Simulation summary

DFT-r2SCAN gives Ra₂PbTeO₆ (Fm3̄m, #225) a distance to the convex hull of 0.0 meV atom⁻¹, a crystal binding energy relative to isolated atoms of 4.56 eV per atom, a crystallographic density D_x of 8.74 g cm⁻³ and a heat of formation with spin-orbit effects included of -2.011 eV per atom.
r2SCAN+rVV10 predicts that Hg₃PaCl₆ (C2/m, #12) has a mercury 5d occupation number per atom of 10, a normalized first moment of the occupied Hg 5d projected density of states about E_F of -6.36 eV, a protactinium 6d occupation number per atom of 2.5, a protactinium 5f occupation number per atom of 1.6, a normalized first moment of the occupied Pa 5f projected density of states about E_F of -3.31 eV and a chlorine 3p occupation number per atom of 5.3.
r2SCAN+U predicts that TbMn₂O₅ (Pbam, #55) has a modulus of rigidity of 90.9 GPa, a Young's modulus of 233 GPa, a Poisson's ratio of 0.28, a crystallographic density D_x of 6.57 g cm⁻³, an inverse volume compressibility of 172 GPa and an A^U of 0.35. When TbMn2O5 (Pbam) is measured, the density is 6.52 g/cm³ (X-ray).
r2SCAN+rVV10 gives tin(II) pyrophosphate (P1̄, #2) an average QTAIM atomic volume of Sn of 25.5 Å3, an average QTAIM atomic volume of P of 2.8 Å3 and an average QTAIM atomic volume of O of 16.0 Å3.